DFT results

TaNbP2O10 (#99) by SevenNet-l3i5+D3(BJ) (machine-learned potential) -> compression modulus 119 GPa
L12 AgPt3 (Pm-3m) by PET-OMAD-S (machine-learned potential) -> compression modulus 219 GPa
Li2Fe2PAs (#99) by PET-OMat-S (machine-learned potential) -> compression modulus 67 GPa
CdZnW2O8 (#3) by PET-OMat-S+D3(BJ) (machine-learned potential) -> compression modulus 134 GPa
Sr3Ca5In2Bi2 (Fmm2) by PET-OMat-S (machine-learned potential) -> compression modulus 25 GPa
Mn3InC (Pm-3m) by DFT (PBEsol) -> compression modulus 213 GPa
gallium(III) telluride (#9) by PET-OMAD-S (machine-learned potential) -> compression modulus 27 GPa
LaPd2Zn (#194) by MACE-MPA-0 (machine-learned potential) -> compression modulus 75 GPa